First-principles data

r²SCAN+rVV10 run on Si(100)-(2×1) surface made up of H–Si–Si–OH dimers with all OH groups on one side of the row, band of the antisymmetric deformation of CH3 bonded to Si (6 modes per cell) at the reacting site after the step O-H* + SiMe3(NMe2) → O-SiMe3* + HNMe2, 1.2 nm² cell (remark: not checked against measurements; this method's intensities are noisy on Si and Ge, and weak ones by twofold or more; the product may have lower forms) finished: IR intensity per cell from the dynamic dipole normal to the surface = 6.2 km/mol